| formula | space group | system | theory | remark | result |
|---|---|---|---|---|---|
| Hf2TiCN2 | I4/mmm | - | DFT-PBEsol | - | ρ × λ parallel to the c axis 21.15 10⁻¹⁶ Ω m² |
| MoRu2 | #194 | - | DFT-r2SCAN | - | ρ × λ parallel to the c axis 7.121 10⁻¹⁶ Ω m² |
| Ti3TaGe2 | P-3m1 | - | DFT-r2SCAN | - | ρ × λ parallel to the c axis 9.789 10⁻¹⁶ Ω m² |
| HfNbO4 | #119 | - | DFT-PBEsol | - | ρ × λ parallel to the c axis 112.4 10⁻¹⁶ Ω m²; G_VRH 28.62 GPa; Hill-averaged Young's modulus 81.49 GPa; C11 303.4 GPa; C12 191.3 GPa; C13 156.5 GPa |
| HfPdCuSi2 | #119 | - | DFT-r2SCAN | - | ρ × λ parallel to the c axis 15.42 10⁻¹⁶ Ω m² |
| NbPdSi | #194 | - | DFT-r2SCAN | - | ρ × λ parallel to the c axis 15.66 10⁻¹⁶ Ω m² |
| MoAl4 | R-3m | - | DFT-PBEsol | - | ρ × λ parallel to the c axis 14.69 10⁻¹⁶ Ω m² |
| La2NiInC | #123 | - | DFT-r2SCAN | - | ρ × λ parallel to the c axis 12.44 10⁻¹⁶ Ω m² |
| Co2SnGe2 | P-3m1 | on the lattice of Co2GaGe2 | DFT-r2SCAN | - | ρ × λ parallel to the c axis 21.07 10⁻¹⁶ Ω m² |
| MgAgCu | #129 | - | DFT-PBEsol | doubtful: it relaxed to a cell whose proportions differ from the given one's by over 8% | ρ × λ parallel to the c axis 10.01 10⁻¹⁶ Ω m² |
| MgCd3 | I4/mmm | - | SG4 | - | ρ × λ parallel to the c axis 7.861 10⁻¹⁶ Ω m² |
| Sr2PtZn | #123 | - | DFT-r2SCAN | - | ρ × λ parallel to the c axis 14.07 10⁻¹⁶ Ω m²; ΔE (vs. R3m phase) 164.8 meV per atom |
| Pt2B | #194 | - | DFT-PBEsol | - | ρ × λ parallel to the c axis 9.695 10⁻¹⁶ Ω m² |
| LaAg2Si2 | #139 | - | DFT-PBEsol | - | ρ × λ parallel to the c axis 16.76 10⁻¹⁶ Ω m² |
| MgYNi2Si2 | #164 | - | DFT-r2SCAN | - | ρ × λ parallel to the c axis 18.44 10⁻¹⁶ Ω m² |
| Zr2Nb2Zn | #139 | - | DFT-r2SCAN | - | ρ × λ parallel to the c axis 20.66 10⁻¹⁶ Ω m² |